Calculated properties

Within rev-vdW-DF2, an adlayer of SiH on Ru(0001) (1.02 nm² cell) (remark: lies above a mixture of thinner and denser layers in rev-vdW-DF2) is found to have a surface work function at 3.9 adsorbates/nm² of 4.83 eV and a layer-averaged Bader charge of the adsorbates at a surface density of 3.9 nm⁻² of 0.46 e.

Within RPBE on rescaled r2SCAN geometries, a free-standing (001) slab, 0.85 nm thick, of TiSi2 (Fddd, no. 70) (with a the shortest axis and c the longest, 4 atomic layers) (remark: this method missed its lab check on elements' work functions) is found to have a work function of 3.54 eV.

AlCl-covered Cu(111) (0.9 nm² cell) was studied in rev-vdW-DF2 (remark: the surface itself rearranges; at best metastable in rev-vdW-DF2), where its surface work function at 13.3 adsorbates/nm² equals 5.83 eV and its layer-averaged Bader charge of the adsorbates at a surface density of 13.3 nm⁻² equals 0.70 e.

Within rev-vdW-DF2, one Ir atom on a substrate-free 1H-NbS2 single layer with an isolated S vacancy in the upper atomic plane of S (where it lands from above, in a periodic sheet of 47 atoms) is found to have a work function Φ from the vacuum level on the atom's side of 6.08 eV.

an adlayer of atomic Mo on Si-terminated hexagonal MoSi2(10-11) (1.07 nm² cell) was studied in rev-vdW-DF2 (remark: lies above a mixture of thinner and denser layers in rev-vdW-DF2), where its surface work function at 16.9 adsorbates/nm² equals 4.28 eV, its layer-averaged Bader charge of the adsorbates at a surface density of 16.9 nm⁻² equals 0.05 e, its surface work function at 17.8 adsorbates/nm² equals 4.30 eV and its layer-averaged Bader charge of the adsorbates at a surface density of 17.8 nm⁻² equals 0.05 e.

Within r2SCAN+rVV10, an inhibitor layer of bis(dimethylamino)dimethylsilane (bound by SiMe2(NMe2)2 + H* → SiC4H12N* + C2H7N) on TiN(111) + 1 ML O (next-layer N sites) + 1/3 ML H (on O) (1.62 nm² cell, 0.6 molecules per nm²) (remark: sensitive to the site; some protons have moved; this layer may not form) is found to have a work function Φ of 3.16 eV.

A free-standing (110) slab, 1.17 nm thick, of Ta (Im-3m, no. 229) (5 atomic layers, with 6.5 O atoms/nm² adsorbed in an ordered layer on the top face) was studied in RPBE on rescaled r2SCAN geometries (remark: this method missed its lab check on elements' work functions), where its (Φ_top + Φ_bottom)/2 equals 4.58 eV.

initially bare Ni(111), after adsorbing 6.4 H per nm² (0.62 nm² cell) was studied in rev-vdW-DF2//r2SCAN+rVV10 (remark: its electronic state is in doubt; r2SCAN+rVV10 missed its lab check on level shifts), where its work function Φ equals 5.37 eV and its change in work function from the unmodified surface equals 0.02 eV.

Within rev-vdW-DF2, CH3O adlayer on the Al/Rh-terminated RhAl(110) surface (1.01 nm² cell) (remark: the surface itself rearranges; at best metastable in rev-vdW-DF2; may be far too high, as forms that rebuild the surface were set aside) is found to have a surface work function at 12.9 adsorbates/nm² of 3.75 eV and a layer-averaged Bader charge of the adsorbates at a surface density of 12.9 nm⁻² of -0.82 e.

C2H5-covered Pt(111) (1.29 nm² cell) was studied in rev-vdW-DF2, where its surface work function at 7.0 adsorbates/nm² equals 4.26 eV, its layer-averaged Bader charge of the adsorbates at a surface density of 7.0 nm⁻² equals -0.03 e, its surface work function at 7.8 adsorbates/nm² equals 4.17 eV, its layer-averaged Bader charge of the adsorbates at a surface density of 7.8 nm⁻² equals -0.04 e, its surface work function at 9.3 adsorbates/nm² equals 4.11 eV and its layer-averaged Bader charge of the adsorbates at a surface density of 9.3 nm⁻² equals -0.05 e.

Within rev-vdW-DF2, acac adlayer on mixed Al/Ir-terminated IrAl(110) (1.02 nm² cell, acac: acetylacetonate) is found to have a surface work function at 1.0 adsorbates/nm² of 4.31 eV, a layer-averaged Bader charge of the adsorbates at a surface density of 1.0 nm⁻² of -1.30 e, a surface work function at 2.0 adsorbates/nm² of 4.37 eV, a layer-averaged Bader charge of the adsorbates at a surface density of 2.0 nm⁻² of -1.77 e, a surface work function at 4.9 adsorbates/nm² of 4.02 eV and a layer-averaged Bader charge of the adsorbates at a surface density of 4.9 nm⁻² of -0.90 e.

Ru adlayer on the Al-terminated RuAl(100) surface (1.07 nm² cell) was studied in rev-vdW-DF2 (remark: lies above a mixture of thinner and denser layers in rev-vdW-DF2), where its surface work function at 3.7 adsorbates/nm² equals 4.24 eV, its layer-averaged Bader charge of the adsorbates at a surface density of 3.7 nm⁻² equals -1.20 e, its surface work function at 5.6 adsorbates/nm² equals 4.43 eV, its layer-averaged Bader charge of the adsorbates at a surface density of 5.6 nm⁻² equals -1.09 e, its surface work function at 7.4 adsorbates/nm² equals 4.52 eV and its layer-averaged Bader charge of the adsorbates at a surface density of 7.4 nm⁻² equals -1.05 e.

Ru grown pseudomorphically on clean TiN(111) with Ti termination (2 monolayers) was studied in r2SCAN+rVV10 (remark: the slab's magnetism may be an artefact), where its work function Φ equals 4.49 eV, its shortest distance between the first layer and substrate Ti atoms equals 2.71 angstrom, its Bader charge per atom in the first layer equals -0.54 e, its magnitude of the Hirshfeld spin moment per top-layer atom equals 0.00 μ_B and its d-band center of the topmost atomic layer (E_F = 0) equals -1.29 eV.

Within PBEsol on rescaled r2SCAN geometries, a free-standing (110) slab, 0.67 nm thick, of Rh (Fm-3m, no. 225) (5 atomic layers, with 9.8 O atoms/nm² adsorbed in an ordered layer on the top face) (remark: this method missed its lab check on elements' work functions) is found to have a (Φ_top + Φ_bottom)/2 of 4.83 eV.

individual Ni atom on free-standing graphene with a pore-6 defect (six atoms of one ring removed), its 6 edge atoms each decorated with a single H (where it lands, in a periodic sheet of 72 atoms) was studied in r2SCAN+rVV10, where its work function Φ from the vacuum level on the atom's side equals 3.85 eV.

Within r2SCAN+rVV10, an inhibitor layer of 1,2,4-triazole (bound by triazole → C2H3N3*) on bare W(110) (1.48 nm² cell, 0.7 molecules per nm²) (remark: sensitive to the site) is found to have a work function Φ of 4.34 eV.

A free-standing (111) slab, 1.73 nm thick, of NiAl (Pm-3m, no. 221) (21 atomic layers, both faces Al-terminated) was studied in r2SCAN (remark: this method missed its lab check on elements' work functions), where its work function equals 4.32 eV.

Within r2SCAN, a free-standing (001) slab, 1.18 nm thick, of NbAs (I4_1md, no. 109) (8 atomic layers, unlike faces with the top one Nb-terminated, with 8.3 F atoms/nm² adsorbed in an ordered layer on the top face) (remark: this method missed its lab check on elements' work functions) is found to have a (Φ_top + Φ_bottom)/2 of 5.53 eV.

Within RPBE on rescaled r2SCAN geometries, a freestanding [001]-oriented nanowire, 1.26 nm in diameter, of NiSi (Pnma, no. 62) (58 atoms per repeat, as Ni29Si29) (remark: this method missed its lab check on elements' work functions; partly reconstructed from the ideal cut) is found to have a work function of 4.44 eV.

the molybdenum (110) surface with a half-monolayer (2×1) oxygen overlayer in threefold hollow sites, after adsorption of 21.5 fluorine atoms per square nanometer (1.12 nm² cell) was studied in r2SCAN+rVV10 (remark: a rebuilt layer, which a real surface needn't reach; this method missed its lab check on level shifts), where its work function Φ equals 6.92 eV and its change in work function from the unmodified surface equals 1.74 eV.

single Zn atom on freestanding pristine monolayer 1T-TiS2 (where it lands, in a periodic sheet of 48 atoms) was studied in r2SCAN+rVV10, where its work function Φ from the vacuum level on the atom's side equals 5.25 eV.

K single atom on defective free-standing graphene with one C vacancy (where it lands, in a periodic sheet of 71 atoms) was studied in r2SCAN+rVV10, where its work function Φ from the vacuum level on the atom's side equals 3.00 eV.

Within rev-vdW-DF2, one Hf atom on free-standing monolayer 1H-TaS2 with two S vacancies, one in each face and as close as they can be (where it lands, in a periodic sheet of 46 atoms) is found to have a work function Φ from the vacuum level on the atom's side of 5.25 eV.

A free-standing (111) slab, 1.89 nm thick, of Al3Sc (Pm-3m, no. 221) (8 atomic layers, with 3.5 N atoms/nm² adsorbed in an ordered layer on the top face) was studied in r2SCAN (remark: this method missed its lab check on elements' work functions), where its (Φ_top + Φ_bottom)/2 equals 4.56 eV.